Relaxed structures from a DFT study of SiH3Cl adsorbed on Si-terminated Mo3Si(110) precovered with 3.0 CO per nm²

They can include metastable forms and reference structures, such as a clean host or a free molecule. Learned potentials proposed many of the starting structures, and made any amorphous part.

A slab (C4ClH3Mo48O4Si25), relaxed in rev-vdW-DF2 with the first 32 atoms held:
85
Lattice="11.9807 0 0 -3.9936 11.2955 0 0 0 25" pbc="T T F"
Si 5.99 0 6
Si 9.984 1.412 6
Si 1.997 2.824 6
Si 5.99 4.236 6
Si -1.997 5.648 6
Si 1.997 7.06 6
Si 5.99 8.472 6
Si -1.997 9.884 6
Mo 0.499 0.706 6.865
Mo 3.494 0.706 6.865
Mo -0.499 3.53 6.865
Mo 8.486 3.53 6.865
Mo 4.493 6.354 6.865
Mo 7.488 6.354 6.865
Mo 0.499 9.178 6.865
Mo 3.494 9.178 6.865
Mo 7.987 0.706 7.729
Mo 5.99 2.118 7.729
Mo 3.994 3.53 7.729
Mo 1.997 4.942 7.729
Mo 0 6.354 7.729
Mo -1.997 7.766 7.729
Mo 7.987 9.178 7.729
Mo 5.99 10.589 7.729
Mo 1.498 2.118 8.594
Mo 10.483 2.118 8.594
Mo 6.489 4.942 8.594
Mo 9.485 4.942 8.594
Mo 2.496 7.766 8.594
Mo 5.491 7.766 8.594
Mo -1.498 10.589 8.594
Mo 1.498 10.589 8.594
Si 3.992 1.413 9.437
Si 7.991 2.827 9.428
Si 0.003 4.231 9.427
Si 3.989 5.653 9.43
Si 7.987 7.059 9.429
Si 0.003 8.471 9.438
Si 3.986 9.885 9.429
Si -3.99 11.285 9.425
Mo 9.459 0.599 10.307
Mo 6.54 0.791 10.321
Mo 5.398 3.471 10.308
Mo 2.543 3.612 10.329
Mo 1.451 6.277 10.32
Mo -1.401 6.407 10.314
Mo -2.547 9.096 10.323
Mo 6.513 9.271 10.315
Mo 2.004 0.7 11.147
Mo -0.014 2.094 11.13
Mo 9.986 3.516 11.143
Mo 8.001 4.951 11.13
Mo 5.979 6.36 11.149
Mo 3.987 7.771 11.157
Mo 1.996 9.183 11.159
Mo 0.007 10.597 11.159
Mo 7.571 2.233 12.037
Mo 8.404 7.647 12.036
Mo 0.401 4.788 12.237
Mo 3.595 5.048 12.239
Mo 4.416 2.059 12.294
Mo -0.41 7.893 12.279
Mo 4.379 10.471 12.257
Mo 7.589 10.705 12.262
Si 1.986 2.841 12.643
Si 6.019 4.182 12.628
Si 6.009 0.085 12.689
Si 9.917 1.334 12.668
Si -1.956 5.734 12.665
Si 1.952 6.979 12.673
Si 6.054 8.542 12.675
Si -2.025 9.834 12.677
H 3.436 5.138 14.047
H 4.538 1.971 14.103
C 0.397 4.787 14.26
C -0.498 7.877 14.303
C 4.349 10.531 14.285
C 7.595 10.653 14.289
Si 3.98 3.56 14.378
H 2.897 3.269 15.36
O 0.384 4.77 15.415
O 4.325 10.534 15.44
O 7.603 10.656 15.444
O -0.517 7.885 15.458
Cl 5.567 4.09 15.68

A slab (C4ClH3Mo48O4Si25), relaxed in rev-vdW-DF2 with the first 32 atoms held:
85
Lattice="11.9807 0 0 -3.9936 11.2955 0 0 0 25" pbc="T T F"
Si 5.99 0 6
Si 9.984 1.412 6
Si 1.997 2.824 6
Si 5.99 4.236 6
Si -1.997 5.648 6
Si 1.997 7.06 6
Si 5.99 8.472 6
Si -1.997 9.884 6
Mo 0.499 0.706 6.865
Mo 3.494 0.706 6.865
Mo -0.499 3.53 6.865
Mo 8.486 3.53 6.865
Mo 4.493 6.354 6.865
Mo 7.488 6.354 6.865
Mo 0.499 9.178 6.865
Mo 3.494 9.178 6.865
Mo 7.987 0.706 7.729
Mo 5.99 2.118 7.729
Mo 3.994 3.53 7.729
Mo 1.997 4.942 7.729
Mo 0 6.354 7.729
Mo -1.997 7.766 7.729
Mo 7.987 9.178 7.729
Mo 5.99 10.589 7.729
Mo 1.498 2.118 8.594
Mo 10.483 2.118 8.594
Mo 6.489 4.942 8.594
Mo 9.485 4.942 8.594
Mo 2.496 7.766 8.594
Mo 5.491 7.766 8.594
Mo -1.498 10.589 8.594
Mo 1.498 10.589 8.594
Si 3.984 1.417 9.429
Si 7.989 2.828 9.426
Si -0.003 4.237 9.436
Si 3.986 5.654 9.43
Si 7.994 7.057 9.429
Si 0.006 8.475 9.442
Si 3.99 9.876 9.43
Si -3.987 11.281 9.426
Mo 9.453 0.592 10.31
Mo 6.516 0.818 10.314
Mo 5.391 3.469 10.304
Mo 2.536 3.618 10.33
Mo 1.443 6.285 10.322
Mo -1.441 6.426 10.32
Mo -2.532 9.098 10.323
Mo 6.585 9.225 10.314
Mo -0.021 2.094 11.127
Mo 9.977 3.508 11.147
Mo 7.99 4.936 11.134
Mo 5.979 6.348 11.144
Mo 2.003 0.706 11.152
Mo 3.998 7.773 11.16
Mo 2.006 9.202 11.158
Mo 0.014 10.614 11.156
Mo 7.552 2.197 12.076
Mo 4.418 10.508 12.073
Mo 3.594 5.052 12.241
Mo 8.386 7.609 12.235
Mo 4.393 2.055 12.273
Mo 0.4 4.803 12.258
Mo -0.393 7.91 12.254
Mo 7.587 10.717 12.261
Si 1.97 2.85 12.644
Si 6.013 4.174 12.629
Si 6.033 0.092 12.7
Si 9.927 1.347 12.681
Si -1.949 5.704 12.659
Si 1.959 6.986 12.667
Si 6.03 8.561 12.668
Si -2.038 9.819 12.668
H 3.448 5.133 14.05
H 4.516 1.954 14.086
C 0.448 4.833 14.277
C 8.345 7.603 14.261
C -0.414 7.928 14.277
C 7.472 10.729 14.284
Si 3.976 3.547 14.37
H 2.893 3.259 15.354
O 0.466 4.837 15.433
O 8.314 7.581 15.416
O -0.412 7.954 15.432
O 7.433 10.75 15.439
Cl 5.571 4.061 15.672

A slab (C4ClH3Mo48O4Si25), relaxed in rev-vdW-DF2 with the first 32 atoms held:
85
Lattice="11.9807 0 0 -3.9936 11.2955 0 0 0 25" pbc="T T F"
Si 5.99 0 6
Si 9.984 1.412 6
Si 1.997 2.824 6
Si 5.99 4.236 6
Si -1.997 5.648 6
Si 1.997 7.06 6
Si 5.99 8.472 6
Si -1.997 9.884 6
Mo 0.499 0.706 6.865
Mo 3.494 0.706 6.865
Mo -0.499 3.53 6.865
Mo 8.486 3.53 6.865
Mo 4.493 6.354 6.865
Mo 7.488 6.354 6.865
Mo 0.499 9.178 6.865
Mo 3.494 9.178 6.865
Mo 7.987 0.706 7.729
Mo 5.99 2.118 7.729
Mo 3.994 3.53 7.729
Mo 1.997 4.942 7.729
Mo 0 6.354 7.729
Mo -1.997 7.766 7.729
Mo 7.987 9.178 7.729
Mo 5.99 10.589 7.729
Mo 1.498 2.118 8.594
Mo 10.483 2.118 8.594
Mo 6.489 4.942 8.594
Mo 9.485 4.942 8.594
Mo 2.496 7.766 8.594
Mo 5.491 7.766 8.594
Mo -1.498 10.589 8.594
Mo 1.498 10.589 8.594
Si 11.976 0.001 9.428
Si 4.001 1.405 9.435
Si 7.989 2.822 9.437
Si -0.001 4.232 9.424
Si 4.001 5.639 9.426
Si 7.98 7.072 9.427
Si 0.003 8.481 9.433
Si 3.986 9.881 9.44
Mo 9.429 0.631 10.316
Mo 6.542 0.776 10.324
Mo 5.449 3.438 10.325
Mo 2.592 3.588 10.313
Mo 1.466 6.244 10.313
Mo -1.468 6.468 10.312
Mo -2.59 9.129 10.314
Mo 6.527 9.254 10.322
Mo 2.009 0.712 11.144
Mo -0.003 2.123 11.128
Mo 9.991 3.552 11.143
Mo 8.004 4.962 11.131
Mo 3.979 7.743 11.15
Mo 5.98 6.347 11.154
Mo 1.989 9.159 11.158
Mo -0.003 10.588 11.166
Mo 0.428 4.861 12.073
Mo -0.428 7.848 12.076
Mo 4.384 10.439 12.246
Mo 7.588 10.742 12.236
Mo 4.403 2.033 12.266
Mo 7.599 2.255 12.253
Mo 3.595 5.025 12.252
Mo 8.386 7.635 12.261
Si 9.945 1.352 12.647
Si 1.972 2.884 12.639
Si 6.029 0.087 12.675
Si 6.018 4.202 12.651
Si -1.94 5.711 12.685
Si 1.948 6.978 12.692
Si 6.032 8.532 12.663
Si -2.038 9.795 12.668
H 3.36 5.168 14.036
H 4.5 2.021 14.101
C 7.689 2.146 14.271
C 8.498 7.614 14.285
C 4.404 10.37 14.269
C 7.619 10.734 14.261
Si 3.899 3.58 14.379
H 2.795 3.243 15.325
O 7.773 2.085 15.421
O 8.537 7.591 15.44
O 4.398 10.311 15.423
O 7.646 10.749 15.416
Cl 5.401 4.195 15.733

A slab (C4ClH3Mo48O4Si25), relaxed in rev-vdW-DF2 with the first 32 atoms held:
85
Lattice="11.9807 0 0 -3.9936 11.2955 0 0 0 25" pbc="T T F"
Si 5.99 0 6
Si 9.984 1.412 6
Si 1.997 2.824 6
Si 5.99 4.236 6
Si -1.997 5.648 6
Si 1.997 7.06 6
Si 5.99 8.472 6
Si -1.997 9.884 6
Mo 0.499 0.706 6.865
Mo 3.494 0.706 6.865
Mo -0.499 3.53 6.865
Mo 8.486 3.53 6.865
Mo 4.493 6.354 6.865
Mo 7.488 6.354 6.865
Mo 0.499 9.178 6.865
Mo 3.494 9.178 6.865
Mo 7.987 0.706 7.729
Mo 5.99 2.118 7.729
Mo 3.994 3.53 7.729
Mo 1.997 4.942 7.729
Mo 0 6.354 7.729
Mo -1.997 7.766 7.729
Mo 7.987 9.178 7.729
Mo 5.99 10.589 7.729
Mo 1.498 2.118 8.594
Mo 10.483 2.118 8.594
Mo 6.489 4.942 8.594
Mo 9.485 4.942 8.594
Mo 2.496 7.766 8.594
Mo 5.491 7.766 8.594
Mo -1.498 10.589 8.594
Mo 1.498 10.589 8.594
Si 0.007 0.008 9.433
Si 3.994 1.411 9.44
Si 7.99 2.823 9.421
Si 0.003 4.24 9.437
Si 3.998 5.651 9.428
Si 7.991 7.064 9.434
Si 0.003 8.476 9.426
Si 3.996 9.893 9.436
Mo 9.396 0.658 10.316
Mo 6.538 0.773 10.322
Mo 5.473 3.422 10.311
Mo 2.554 3.61 10.318
Mo 1.409 6.297 10.319
Mo -1.443 6.436 10.322
Mo -2.514 9.073 10.316
Mo 6.549 9.263 10.316
Mo 9.998 3.543 11.149
Mo 7.983 4.942 11.135
Mo 5.996 6.352 11.139
Mo 4.003 7.78 11.126
Mo 2.004 0.703 11.153
Mo 0.004 2.129 11.155
Mo 1.989 9.179 11.153
Mo 0 10.583 11.161
Mo 3.584 5.059 12.037
Mo 7.583 10.711 12.036
Mo 7.598 2.271 12.223
Mo 4.395 1.999 12.273
Mo 0.418 4.858 12.267
Mo 8.381 7.652 12.27
Mo -0.402 7.846 12.257
Mo 4.414 10.464 12.275
Si 2.033 7.008 12.645
Si 6.041 0.071 12.676
Si 9.956 1.33 12.669
Si 2.028 2.898 12.678
Si 5.923 4.174 12.667
Si 9.966 5.692 12.654
Si 6.017 8.523 12.661
Si -2.049 9.8 12.68
H 0.641 4.747 14.056
H -0.507 7.895 14.089
C 7.647 2.337 14.249
C 4.395 2.121 14.297
C 8.311 7.882 14.283
C 4.537 10.5 14.297
Si 0.095 6.335 14.383
H 1.191 6.679 15.333
O 7.688 2.394 15.402
O 8.252 8.001 15.43
O 4.391 2.163 15.451
O 4.581 10.505 15.452
Cl -1.421 5.736 15.73

A slab (C4ClH3Mo48O4Si25), relaxed in rev-vdW-DF2 with the first 32 atoms held:
85
Lattice="11.9807 0 0 -3.9936 11.2955 0 0 0 25" pbc="T T F"
Si 5.99 0 6
Si 9.984 1.412 6
Si 1.997 2.824 6
Si 5.99 4.236 6
Si -1.997 5.648 6
Si 1.997 7.06 6
Si 5.99 8.472 6
Si -1.997 9.884 6
Mo 0.499 0.706 6.865
Mo 3.494 0.706 6.865
Mo -0.499 3.53 6.865
Mo 8.486 3.53 6.865
Mo 4.493 6.354 6.865
Mo 7.488 6.354 6.865
Mo 0.499 9.178 6.865
Mo 3.494 9.178 6.865
Mo 7.987 0.706 7.729
Mo 5.99 2.118 7.729
Mo 3.994 3.53 7.729
Mo 1.997 4.942 7.729
Mo 0 6.354 7.729
Mo -1.997 7.766 7.729
Mo 7.987 9.178 7.729
Mo 5.99 10.589 7.729
Mo 1.498 2.118 8.594
Mo 10.483 2.118 8.594
Mo 6.489 4.942 8.594
Mo 9.485 4.942 8.594
Mo 2.496 7.766 8.594
Mo 5.491 7.766 8.594
Mo -1.498 10.589 8.594
Mo 1.498 10.589 8.594
Si 3.996 1.412 9.43
Si 7.989 2.826 9.429
Si 0.004 4.234 9.433
Si 3.99 5.656 9.43
Si 7.98 7.057 9.423
Si 0.006 8.465 9.444
Si 3.988 9.891 9.427
Si -3.987 11.294 9.432
Mo 9.461 0.614 10.315
Mo 6.545 0.786 10.322
Mo 5.397 3.476 10.312
Mo 2.551 3.604 10.313
Mo 1.449 6.261 10.338
Mo -1.415 6.417 10.309
Mo -2.548 9.094 10.319
Mo 6.513 9.286 10.309
Mo 2.002 0.705 11.148
Mo 9.995 3.533 11.149
Mo 7.975 4.935 11.13
Mo 5.983 6.369 11.142
Mo 3.997 7.783 11.138
Mo 0.001 10.591 11.143
Mo 0.01 2.12 11.158
Mo 1.989 9.178 11.153
Mo 7.575 2.245 12.03
Mo 8.376 7.65 12.019
Mo 0.398 4.781 12.185
Mo 3.582 5.092 12.248
Mo 4.429 1.992 12.277
Mo -0.414 7.846 12.308
Mo 4.389 10.483 12.267
Mo 7.59 10.71 12.265
Si -2.012 5.747 12.632
Si 6.016 0.042 12.674
Si 9.923 1.351 12.674
Si 2.074 2.884 12.656
Si 5.948 4.16 12.662
Si 1.983 7.04 12.662
Si 6.043 8.553 12.673
Si -2.022 9.826 12.656
H -0.747 8.469 13.96
C 4.582 2.025 14.296
C 3.561 5.103 14.27
C 4.374 10.593 14.29
C 7.618 10.609 14.289
Si -0.258 6.906 14.68
Cl 0.212 4.713 14.766
O 3.573 5.124 15.426
O 4.362 10.63 15.445
O 7.641 10.573 15.444
O 4.642 2.031 15.45
H 0.898 7.341 15.524
H -1.469 6.885 15.556

A slab (C4ClH3Mo48O4Si25), relaxed in rev-vdW-DF2 with the first 32 atoms held:
85
Lattice="11.9807 0 0 -3.9936 11.2955 0 0 0 25" pbc="T T F"
Si 5.99 0 6
Si 9.984 1.412 6
Si 1.997 2.824 6
Si 5.99 4.236 6
Si -1.997 5.648 6
Si 1.997 7.06 6
Si 5.99 8.472 6
Si -1.997 9.884 6
Mo 0.499 0.706 6.865
Mo 3.494 0.706 6.865
Mo -0.499 3.53 6.865
Mo 8.486 3.53 6.865
Mo 4.493 6.354 6.865
Mo 7.488 6.354 6.865
Mo 0.499 9.178 6.865
Mo 3.494 9.178 6.865
Mo 7.987 0.706 7.729
Mo 5.99 2.118 7.729
Mo 3.994 3.53 7.729
Mo 1.997 4.942 7.729
Mo 0 6.354 7.729
Mo -1.997 7.766 7.729
Mo 7.987 9.178 7.729
Mo 5.99 10.589 7.729
Mo 1.498 2.118 8.594
Mo 10.483 2.118 8.594
Mo 6.489 4.942 8.594
Mo 9.485 4.942 8.594
Mo 2.496 7.766 8.594
Mo 5.491 7.766 8.594
Mo -1.498 10.589 8.594
Mo 1.498 10.589 8.594
Si -0.003 0.014 9.429
Si 3.995 1.402 9.439
Si 7.986 2.833 9.438
Si 0.004 4.222 9.429
Si 4.003 5.643 9.437
Si 7.976 7.059 9.424
Si 0.012 8.474 9.426
Si 3.984 9.888 9.438
Mo 9.388 0.657 10.313
Mo 6.529 0.781 10.32
Mo 5.451 3.454 10.319
Mo 2.593 3.578 10.313
Mo 1.471 6.244 10.317
Mo -1.432 6.446 10.312
Mo -2.562 9.085 10.314
Mo 6.516 9.287 10.316
Mo 1.987 0.684 11.149
Mo 9.994 3.552 11.149
Mo 8.004 4.973 11.147
Mo 3.994 7.766 11.148
Mo 0 2.118 11.158
Mo 6.001 6.374 11.155
Mo 1.987 9.157 11.161
Mo -0.018 10.559 11.152
Mo 0.439 4.848 12.069
Mo 8.441 7.715 12.117
Mo -0.455 7.814 12.116
Mo 7.548 10.682 12.069
Mo 4.397 1.97 12.238
Mo 7.586 2.271 12.237
Mo 3.596 5.074 12.263
Mo 4.396 10.459 12.267
Si 6.032 0.056 12.663
Si 9.94 1.332 12.661
Si 2.044 2.906 12.662
Si 5.955 4.188 12.664
Si -1.95 5.716 12.688
Si 1.945 6.999 12.685
Si 6.041 8.53 12.683
Si -2.045 9.813 12.689
C 4.381 1.962 14.259
C 7.617 2.287 14.255
C 3.503 5.097 14.282
C 4.506 10.447 14.288
O 4.36 1.943 15.416
O 7.649 2.309 15.412
O 3.474 5.125 15.438
Cl 7.05 5.865 15.431
O 4.544 10.43 15.444
H 5.705 3.902 17.108
Si 6.551 5.102 17.309
H 7.821 4.763 18
H 5.818 6.17 18.037

A slab (C4ClH3Mo48O4Si25), relaxed in rev-vdW-DF2 with the first 32 atoms held:
85
Lattice="11.9807 0 0 -3.9936 11.2955 0 0 0 27.5" pbc="T T F"
Si 5.99 0 6
Si 9.984 1.412 6
Si 1.997 2.824 6
Si 5.99 4.236 6
Si -1.997 5.648 6
Si 1.997 7.06 6
Si 5.99 8.472 6
Si -1.997 9.884 6
Mo 0.499 0.706 6.865
Mo 3.494 0.706 6.865
Mo -0.499 3.53 6.865
Mo 8.486 3.53 6.865
Mo 4.493 6.354 6.865
Mo 7.488 6.354 6.865
Mo 0.499 9.178 6.865
Mo 3.494 9.178 6.865
Mo 7.987 0.706 7.729
Mo 5.99 2.118 7.729
Mo 3.994 3.53 7.729
Mo 1.997 4.942 7.729
Mo 0 6.354 7.729
Mo -1.997 7.766 7.729
Mo 7.987 9.178 7.729
Mo 5.99 10.589 7.729
Mo 1.498 2.118 8.594
Mo 10.483 2.118 8.594
Mo 6.489 4.942 8.594
Mo 9.485 4.942 8.594
Mo 2.496 7.766 8.594
Mo 5.491 7.766 8.594
Mo -1.498 10.589 8.594
Mo 1.498 10.589 8.594
Si 3.989 1.406 9.437
Si 7.999 2.824 9.431
Si -0.004 4.232 9.43
Si 3.99 5.659 9.431
Si 7.983 7.054 9.439
Si -0.005 8.479 9.437
Si 3.992 9.879 9.431
Si -3.985 11.293 9.437
Mo 9.463 0.603 10.311
Mo 6.577 0.77 10.319
Mo 5.427 3.439 10.312
Mo 2.527 3.634 10.318
Mo 1.407 6.298 10.31
Mo -1.418 6.409 10.314
Mo -2.55 9.102 10.324
Mo 6.515 9.271 10.314
Mo 7.981 4.928 11.147
Mo 5.98 6.343 11.147
Mo 2.007 0.724 11.158
Mo 0.003 2.115 11.151
Mo 9.982 3.516 11.157
Mo 3.982 7.76 11.156
Mo 1.993 9.18 11.151
Mo 0.014 10.605 11.158
Mo 8.403 7.647 12.038
Mo 4.461 2.072 12.132
Mo 7.552 2.204 12.074
Mo 3.556 5.032 12.07
Mo 0.4 4.801 12.245
Mo 4.393 10.449 12.246
Mo -0.423 7.899 12.265
Mo 7.588 10.706 12.266
Si 6.023 0.077 12.689
Si 9.92 1.331 12.673
Si 2.059 2.879 12.687
Si 5.945 4.171 12.686
Si -1.964 5.73 12.67
Si 1.942 6.972 12.67
Si 6.059 8.529 12.669
Si -2.024 9.845 12.675
C 0.455 4.765 14.27
C -0.496 7.883 14.289
C 4.343 10.466 14.273
C 7.59 10.635 14.29
O 0.462 4.73 15.426
O -0.515 7.889 15.445
O 4.311 10.44 15.428
O 7.596 10.622 15.446
Cl 7.2 2.282 16.939
H 9.083 1.146 18.838
Si 7.715 1.723 18.871
H 6.729 0.717 19.342
H 7.676 2.935 19.729
